Computed values

Nb$_{7}$MoC$_{4}$ (P3m1); PBEsol; volume 14 Å³/atom